## cubic FeIr3 in Pm-3m
r²SCAN results
Fe 3d contribution to N(EF) in states per eV per Fe atom: 0.60
Ir 5d contribution to N(EF) in states per eV per Ir atom: 0.91

## tetragonal CaTiIr2Ga in I-4m2
r²SCAN results
Ca 3d contribution to N(EF) in states per eV per Ca atom: 0.22
Ti 3d contribution to N(EF) in states per eV per Ti atom: 0.84
Ir 5d contribution to N(EF) in states per eV per Ir atom: 0.29
Ga 4s contribution to N(EF) in states per eV per Ga atom: 0.097
Ga 4p contribution to N(EF) in states per eV per Ga atom: 0.22

## Mg4CuZn2 in R-3m
r²SCAN results
Cu 3d contribution to N(EF) in states per eV per Cu atom: 0.069
Zn 3d contribution to N(EF) in states per eV per Zn atom: 0.003

## monoclinic BaMgZn in P2_1/c
r²SCAN results
Ba 5d contribution to N(EF) in states per eV per Ba atom: 1.01
Zn 3d contribution to N(EF) in states per eV per Zn atom: 0.004

## tetragonal BaPd4Zn8 in I4/mmm
r²SCAN results
Ba 5d contribution to N(EF) in states per eV per Ba atom: 0.88
Pd 4d contribution to N(EF) in states per eV per Pd atom: 0.18
Zn 3d contribution to N(EF) in states per eV per Zn atom: 0.008

## tetragonal Zr2IrGe2 in P4/mbm
r²SCAN results
Zr 4d contribution to N(EF) in states per eV per Zr atom: 1.01
Ir 5d contribution to N(EF) in states per eV per Ir atom: 0.61
Ge 4s contribution to N(EF) in states per eV per Ge atom: 0.021
Ge 4p contribution to N(EF) in states per eV per Ge atom: 0.099

## tetragonal SrZrNbIr2 in I-4m2
r²SCAN results
Sr 4d contribution to N(EF) in states per eV per Sr atom: 0.35
Zr 4d contribution to N(EF) in states per eV per Zr atom: 0.59
Nb 4d contribution to N(EF) in states per eV per Nb atom: 0.96
Ir 5d contribution to N(EF) in states per eV per Ir atom: 0.23

## monoclinic Ag2CrZr2S6 in P2/c
r²SCAN results
Ag 4d contribution to N(EF) in states per eV per Ag atom: 0.037
Cr 3d contribution to N(EF) in states per eV per Cr atom: 0.73
Zr 4d contribution to N(EF) in states per eV per Zr atom: 1.05
S 3p contribution to N(EF) in states per eV per S atom: 0.11

## monoclinic osmium digermanide in C2/m
r²SCAN results
Os 5d contribution to N(EF) in states per eV per Os atom: 0.14
Ge 4s contribution to N(EF) in states per eV per Ge atom: 0.012
Ge 4p contribution to N(EF) in states per eV per Ge atom: 0.050

## cubic Ba3Rh4Sn4 in I-43m
r²SCAN results
Ba 5d contribution to N(EF) in states per eV per Ba atom: 0.41
Rh 4d contribution to N(EF) in states per eV per Rh atom: 0.55
Sn 5s contribution to N(EF) in states per eV per Sn atom: 0.055
Sn 5p contribution to N(EF) in states per eV per Sn atom: 0.39

## cubic SrPt4Bi in F-43m
r²SCAN results
Sr 4d contribution to N(EF) in states per eV per Sr atom: 0.32
Pt 5d contribution to N(EF) in states per eV per Pt atom: 0.56
Bi 6s contribution to N(EF) in states per eV per Bi atom: 0.012
Bi 6p contribution to N(EF) in states per eV per Bi atom: 1.42

## CaCu9Al4 in I4/mcm
r²SCAN results
Ca 3d contribution to N(EF) in states per eV per Ca atom: 0.50
Cu 3d contribution to N(EF) in states per eV per Cu atom: 0.12
Al 3p contribution to N(EF) in states per eV per Al atom: 0.66

## rhombohedral tantalum diselenide in R-3m
r2SCAN+rVV10 results
Ta 5d contribution to N(EF) in states per eV per Ta atom: 1.17
Se 4p contribution to N(EF) in states per eV per Se atom: 0.19

## monoclinic YMg3Rh in P2_1/m
r²SCAN results
Y 4d contribution to N(EF) in states per eV per Y atom: 0.68
Rh 4d contribution to N(EF) in states per eV per Rh atom: 0.28

## rhombohedral Na3Sc3CrTe8 in R-3m
r2SCAN+rVV10 results
Sc 3d contribution to N(EF) in states per eV per Sc atom: 0.077
Cr 3d contribution to N(EF) in states per eV per Cr atom: 0.10
Te 5s contribution to N(EF) in states per eV per Te atom: 0.002
Te 5p contribution to N(EF) in states per eV per Te atom: 0.26

## orthorhombic La2In3 in Fdd2
r²SCAN results
La 5d contribution to N(EF) in states per eV per La atom: 1.24
La 4f contribution to N(EF) in states per eV per La atom: 0.11
In 5s contribution to N(EF) in states per eV per In atom: 0.042
In 5p contribution to N(EF) in states per eV per In atom: 0.43

## orthorhombic V2Co3Ir3 in Pmmm
r²SCAN results
V 3d contribution to N(EF) in states per eV per V atom: 0.44
Co 3d contribution to N(EF) in states per eV per Co atom: 0.53
Ir 5d contribution to N(EF) in states per eV per Ir atom: 0.33

## monoclinic BaLaPt4Ge4 in Pm
r²SCAN results
Ba 5d contribution to N(EF) in states per eV per Ba atom: 0.51
La 5d contribution to N(EF) in states per eV per La atom: 0.61
La 4f contribution to N(EF) in states per eV per La atom: 0.078
Pt 5d contribution to N(EF) in states per eV per Pt atom: 0.32
Ge 4s contribution to N(EF) in states per eV per Ge atom: 0.050
Ge 4p contribution to N(EF) in states per eV per Ge atom: 0.45

## cubic Mn3AuN in Pm-3m
r²SCAN results
Mn 3d contribution to N(EF) in states per eV per Mn atom: 0.31
Au 5d contribution to N(EF) in states per eV per Au atom: 0.062
N 2p contribution to N(EF) in states per eV per N atom: 0.10

## monoclinic Tl3CaPu2Te6 in C2/m
r2SCAN+rVV10 results
Te 5p contribution to N(EF) in states per eV per Te atom: 0.078

## NiPd2Sn4 in C2/m
r²SCAN results
Ni 3d contribution to N(EF) in states per eV per Ni atom: 0.45
Pd 4d contribution to N(EF) in states per eV per Pd atom: 0.18
Sn 5s contribution to N(EF) in states per eV per Sn atom: 0.076
Sn 5p contribution to N(EF) in states per eV per Sn atom: 0.39

## orthorhombic Y2InSn3 in Cmmm
r²SCAN results
Y 4d contribution to N(EF) in states per eV per Y atom: 0.49
In 5s contribution to N(EF) in states per eV per In atom: 0.048
In 5p contribution to N(EF) in states per eV per In atom: 0.37
Sn 5s contribution to N(EF) in states per eV per Sn atom: 0.051
Sn 5p contribution to N(EF) in states per eV per Sn atom: 0.29

## orthorhombic Ca3Pd2Ge2 in Pbcm
r²SCAN results
Ca 3d contribution to N(EF) in states per eV per Ca atom: 0.21
Pd 4d contribution to N(EF) in states per eV per Pd atom: 0.21
Ge 4s contribution to N(EF) in states per eV per Ge atom: 0.024
Ge 4p contribution to N(EF) in states per eV per Ge atom: 0.47

## hexagonal Hf3Rh2CuZn3 in P-62m
r²SCAN results
Hf 5d contribution to N(EF) in states per eV per Hf atom: 0.83
Rh 4d contribution to N(EF) in states per eV per Rh atom: 0.25
Cu 3d contribution to N(EF) in states per eV per Cu atom: 0.073
Zn 3d contribution to N(EF) in states per eV per Zn atom: 0.011

## tetragonal Ba3Fe2O7 in I4/mmm
r2SCAN+U results
Ba 5d contribution to N(EF) in states per eV per Ba atom: 0.012
Fe 3d contribution to N(EF) in states per eV per Fe atom: 0.17
O 2p contribution to N(EF) in states per eV per O atom: 0.23

## rhombohedral Ca2Cu15Zn2 in R-3m
r²SCAN results
Ca 3d contribution to N(EF) in states per eV per Ca atom: 0.34
Cu 3d contribution to N(EF) in states per eV per Cu atom: 0.10
Zn 3d contribution to N(EF) in states per eV per Zn atom: 0.007

## monoclinic SrCuAu11 in C2/m
r²SCAN results
Sr 4d contribution to N(EF) in states per eV per Sr atom: 0.26
Cu 3d contribution to N(EF) in states per eV per Cu atom: 0.11
Au 5d contribution to N(EF) in states per eV per Au atom: 0.070

## orthorhombic Zr3Ir2CuZnAl2 in Amm2
r²SCAN results
Zr 4d contribution to N(EF) in states per eV per Zr atom: 0.53
Ir 5d contribution to N(EF) in states per eV per Ir atom: 0.42
Cu 3d contribution to N(EF) in states per eV per Cu atom: 0.079
Zn 3d contribution to N(EF) in states per eV per Zn atom: 0.008
Al 3p contribution to N(EF) in states per eV per Al atom: 0.32

## Ru6ZnAl5 in Immm
r²SCAN results
Ru 4d contribution to N(EF) in states per eV per Ru atom: 1.50
Zn 3d contribution to N(EF) in states per eV per Zn atom: 0.081
Al 3p contribution to N(EF) in states per eV per Al atom: 0.17

## TlAgZrTeSeS in P21/m
r2SCAN+rVV10 results
Tl 6s contribution to N(EF) in states per eV per Tl atom: 0.001
Tl 6p contribution to N(EF) in states per eV per Tl atom: 0.002
Ag 4d contribution to N(EF) in states per eV per Ag atom: 0.006
Zr 4d contribution to N(EF) in states per eV per Zr atom: 0.14
Te 5s contribution to N(EF) in states per eV per Te atom: 0.001
Te 5p contribution to N(EF) in states per eV per Te atom: 0.041

## Sc4NiIr2 in R-3m
r²SCAN results
Sc 3d contribution to N(EF) in states per eV per Sc atom: 0.48
Ni 3d contribution to N(EF) in states per eV per Ni atom: 0.13
Ir 5d contribution to N(EF) in states per eV per Ir atom: 0.13

## hexagonal TiWNi6 in P-6m2
r²SCAN results
Ti 3d contribution to N(EF) in states per eV per Ti atom: 0.43
W 5d contribution to N(EF) in states per eV per W atom: 0.66
Ni 3d contribution to N(EF) in states per eV per Ni atom: 0.27